Crystal  Symmetry  Case  Functional  Remark  Result
ordered Si$_{0.5}$Ge$_{0.125}$Sn$_{0.375}$  P2, No. 3  -1.2% uniaxial strain parallel to [001]  PBEsol  without LO-TO splitting  top optical phonon 419 cm-1
PtAu  P6$_{3}$/mmc, No. 194  -  PBEsol  -  density of states within about 0.2 eV of the Fermi level 0.593 states/eV per atom; mean Fermi velocity 6.271 10⁵ m/s; Drude plasma energy (mean over directions) 6.678 eV; Drude plasma energy (in the basal plane) 7.114 eV; Drude plasma energy (along c) 5.709 eV; resistivity times mean free path, ρλ (mean over directions) 8.483 10⁻¹⁶ Ω m²
ordered Cd$_{0.5}$Hg$_{0.25}$Zn$_{0.25}$S  Pmm2, No. 25  -  MACE-MPA-0 (machine-learned potential)  -  energy of formation -0.55 eV/atom
ordered In$_{0.5}$Al$_{0.5}$S  I4/mcm, No. 140  -  PBEsol  -  density of states within about 0.2 eV of the Fermi level 0.057 states/eV per atom; shear modulus (Hill average) 26.88 GPa; Young's modulus (Hill average) 66.00 GPa; elastic constant C11 74.27 GPa; elastic constant C12 24.50 GPa; elastic constant C13 11.66 GPa
SrCa$_{5}$O$_{6}$  C2/m, No. 12  -  M05  -  theoretical band gap 6.42 eV
Zn3SSe2  Cc  -  r2SCAN  -  lattice constant a 6.824 Å; lattice constant b 11.82 Å; lattice constant c 6.821 Å; density 4.942 g/cm³; mean distance to the nearest neighbour 2.376 Å; β of the conventional cell 109.4 °
BaIn2Ga2  I4/mmm  +1.2% biaxial strain in the (110) plane  OFR2  -  density of states within about 0.2 eV of the Fermi level 0.236 states/eV per atom; energy relative to the unstrained cell 3.222 meV/atom; mean in-plane stress, positive in tension 1.172 GPa
ordered Cd$_{0.5}$Zn$_{1.5}$GeO$_{4}$  R$\bar{3}$m, No. 166  -  PBEsol  -  elastic Debye temperature 454.3 K
Ti7AlN2  Fm-3m  -  SevenNet-0 (machine-learned potential)  -  bulk modulus 125 GPa
Ba$_{3}$Y$_{2}$S$_{6}$  I4/mmm, No. 139  -  vdW-DF2  -  theoretical band gap 1.66 eV
K$_{2}$NaRhI$_{4}$Br$_{2}$  C2/m, No. 12  -  r2SCAN  -  lowest optical phonon at the zone centre (negative if imaginary) -30.82 cm⁻¹; mean electronic relative permittivity 3.634; long-wavelength refractive index (mean over directions) 1.906
TmBi$_{2}$O$_{4}$Br  P4/mmm, No. 123  biaxial ε$_{∥}$ = +0.75%, (001) plane  HSE06  -  theoretical band gap 0.00 eV